DFT-r2SCAN gives Cu$_{6}$Se$_{3}$S (space group Cmm2) (remark: the magnetic order is undecided) a magnetic moment per atom of 0.11 Bohr magnetons per atom.

DFT-r2SCAN gives Ti$_{3}$Os$_{5}$Ge$_{2}$ (space group I4/m) a magnetic moment per atom of 0.00 Bohr magnetons per atom.

r2SCAN+U predicts that Mg$_{6}$ThO$_{8}$ (space group P4/nmm) has a magnetic moment per atom of 0.00 Bohr magnetons per atom.

HSEsol gives Be$_{5}$O$_{4}$Te (space group P$\bar{4}$2$_{1}$m) a magnetic moment per atom of 0.00 Bohr magnetons per atom.

r2SCAN+rVV10 gives Cu$_{2}$Zn$_{2}$Ge$_{3}$I$_{12}$ (space group P$\bar{1}$) a magnetic moment per atom of 0.00 Bohr magnetons per atom.

r2SCAN+rVV10 gives Sn2TaF9 (space group P213) a magnetic moment per atom of 0.00 Bohr magnetons per atom.

DFT-r2SCAN predicts that Sc$_{6}$Hf$_{3}$C$_{8}$ (space group P$\bar{3}$1m) has a magnetic moment per atom of 0.00 Bohr magnetons per atom.

r2SCAN+rVV10 predicts that CsRb$_{2}$CaH$_{5}$ (space group Immm) has a magnetic moment per atom of 0.00 Bohr magnetons per atom.

r2SCAN+rVV10 predicts that BeInI3 (space group Pmma) has a magnetic moment per atom of 0.00 Bohr magnetons per atom.

DFT-r2SCAN gives Ba$_{3}$Ca$_{4}$H$_{12}$Cl$_{2}$ (space group P$\bar{6}$) a magnetic moment per atom of 0.00 Bohr magnetons per atom.

r2SCAN+rVV10 gives AgMg$_{3}$Pd(PO$_{4}$)$_{3}$ (space group C2/c) a magnetic moment per atom of 0.00 Bohr magnetons per atom.

DFT-r2SCAN gives AlZr$_{3}$Ge$_{2}$Se$_{3}$ (space group Pmmn) a magnetic moment per atom of 0.00 Bohr magnetons per atom.

DFT-r2SCAN predicts that MgTaIrZn (space group F$\bar{4}$3m) has a magnetic moment per atom of 0.00 Bohr magnetons per atom.

DFT-r2SCAN predicts that BeMoO4 (space group Pm-3n) has a magnetic moment per atom of 0.00 Bohr magnetons per atom.

r2SCAN+rVV10 predicts that GeSi$_{9}$ (space group C222$_{1}$) has a magnetic moment per atom of 0.00 Bohr magnetons per atom.

r2SCAN+U predicts that plattnerite (lead(IV) oxide) has a magnetic moment per atom of 0.00 Bohr magnetons per atom.

DFT-HSE06 gives Ni6V2O9 (space group C2/m) a magnetic moment per atom of 0.00 Bohr magnetons per atom.

DFT-r2SCAN predicts that Ba$_{3}$Mg$_{2}$ (space group R$\bar{3}$) has a magnetic moment per atom of 0.03 Bohr magnetons per atom.

DFT-r2SCAN predicts that Sr2Nb2SiO7 (space group Pca21) has a magnetic moment per atom of 0.00 Bohr magnetons per atom.

DFT-r2SCAN gives Y$_{2}$BiSb (space group R$\bar{3}$m) a magnetic moment per atom of 0.00 Bohr magnetons per atom.

DFT-r2SCAN gives LaAc$_{4}$Ni$_{2}$Pd$_{2}$In (space group P2/m) a magnetic moment per atom of 0.00 Bohr magnetons per atom.

r2SCAN+rVV10 predicts that Ca$_{3}$C$_{18}$F$_{2}$ (space group P$\bar{6}$2m) has a magnetic moment per atom of 0.00 Bohr magnetons per atom.

r2SCAN+U gives scheelite strontium tungstate (space group I4$_{1}$/a) a magnetic moment per atom of 0.00 Bohr magnetons per atom.

DFT-r2SCAN predicts that TaNbRe$_{2}$ (space group Fm$\bar{3}$m) has a magnetic moment per atom of 0.00 Bohr magnetons per atom.

DFT-r2SCAN gives Th$_{5}$N$_{4}$H$_{8}$ (space group C2/m) a magnetic moment per atom of 0.00 Bohr magnetons per atom.

r2SCAN0 predicts that Lu2ScAlO6 (space group P21/c) has a magnetic moment per atom of 0.00 Bohr magnetons per atom.

r2SCAN+rVV10 predicts that Bi6Hf9Te16 (space group P-3) has a magnetic moment per atom of 0.00 Bohr magnetons per atom.

DFT-r2SCAN predicts that V3W2O12 (space group Pbcn) has a magnetic moment per atom of 0.18 Bohr magnetons per atom.

r2SCAN+rVV10 predicts that W9Se6S11 (space group C2/m) has a magnetic moment per atom of 0.00 Bohr magnetons per atom.

DFT-r2SCAN predicts that TaPt$_{6}$Cu$_{2}$ (space group P$\bar{3}$1m) has a magnetic moment per atom of 0.00 Bohr magnetons per atom.

r2SCAN+rVV10 gives Cs2K2Mg3F10 (space group I4/mmm) a magnetic moment per atom of 0.00 Bohr magnetons per atom.

DFT-r2SCAN predicts that Ni$_{3}$In$_{2}$Si$_{3}$O$_{12}$ (space group Pnma) has a magnetic moment per atom of 0.00 Bohr magnetons per atom.